compound	case	theory	remark	common logarithm of the reaction probability per surface collision from the gas phase at 300 °C, layer blocking not included
the reaction Ru(dmpd)2* → Ru(dmpd)* + dmpd* on Ru(10-15) precovered with 5.9 O per nm²	1.69 nm² cell, dmpd: 2,4-dimethylpentadienyl	harmonic transition-state theory on RPBE//rev-vdW-DF2	the layer rearranges into a higher form than its reference, and a lower one may exist; the search may have missed a lower arrangement of the layer; only an estimate, as no saddle converged; may be too fast, as any rise to the separated fragments isn't counted; DFT didn't follow the whole path	-15.8
surface reaction CH3OH_ads → CH3O_ads + H_ads on Mo(110) with 8.0 × 10¹⁴ cm⁻² of preadsorbed O	1.12 nm² cell	harmonic transition-state theory on RPBE//rev-vdW-DF2	any barrier to entering the layer is left out	-7.4
splitting of surface-bound SiH3CH3 into adsorbed SiH2CH3 and one hydrogen adatom on the silicon-terminated (112) face of tetragonal MoSi2 precovered with 8.1 chlorine atoms per square nanometer	1.24 nm² cell	harmonic transition-state theory on RPBE//rev-vdW-DF2	the layer has a lower arrangement that the search missed; the surface itself rearranges; the layer rearranges into a higher form than its reference, and a lower one may exist; may include a further rebuilding of the surface	-27.0
Co(CO)3(NO)* → Co(CO)2(NO)* + CO* over CoSi(100) terminated by Co and Si, H precoverage 12.8 nm⁻²	1.17 nm² cell	harmonic transition-state theory on RPBE//rev-vdW-DF2	the layer rearranges into a higher form than its reference, and a lower one may exist; the barrier may be far too high, as the top wasn't joined to the reactant; no saddle, as the path falls straight to the products; may be too fast, as any rise to the separated fragments isn't counted	-20.7
reaction (CH3)2NNH2* → N(CH3)2* + NH2* on Rh(111) precovered with 1.3 hfac per nm²	1.57 nm² cell, hfac: hexafluoroacetylacetonate	harmonic transition-state theory on r2SCAN+rVV10//rev-vdW-DF2	the same calculation in rev-vdW-DF2 missed its lab check on clean surfaces' barriers; any barrier to entering the layer is left out; the slab's lower magnetic state isn't used; may be too fast, as any rise to the separated fragments isn't counted	0.0
reaction IrCp(CO)2* → Ir(CO)2* + (Cp)* on Ir(111) precovered with 5.6 NH per nm²	1.61 nm² cell	harmonic transition-state theory on RPBE//rev-vdW-DF2	the layer has a lower arrangement that the search missed; the barrier may be too high, as the path starts above the reactants' lowest state; counts from the reactant's rearranged layer; the top may be too high, as its layer is in a higher form than the reactant's; the search may have missed a lower arrangement of the layer; no saddle was found on the path; may be too fast, as any rise to the separated fragments isn't counted	-21.6
elementary step RuH2(PF3)4* ⟶ RuH2(PF3)3* + PF3* on RuAl(100) (Al termination) precovered with 1.9 CH3CH(CH2)CH3/nm²	1.61 nm² cell	harmonic transition-state theory on RPBE//rev-vdW-DF2	any barrier to entering the layer is left out; may be too fast, as any rise to the separated fragments isn't counted; further bonds break past the saddle	-16.6